First-principles data

the gas-phase ligand-exchange TS for Pt(CH2CHCH2)2 + Zn(C2H5)2 → Pt(CH2CHCH2)(C2H5) + Zn(CH2CHCH2)(C2H5) (on the singlet surface) was studied in ωB97X-D3(BJ), where its breaking platinum–carbon bond distance equals 2.16 Å, its Mayer bond index of the breaking Pt···C bond equals 1.42, its breaking zinc–carbon bond distance equals 2.12 Å, its Mayer bond index of the breaking Zn···C bond equals 0.67, its Pt···C separation in the nascent bond equals 2.46 Å and its Pt–C Mayer bond order (forming bond) equals 0.25.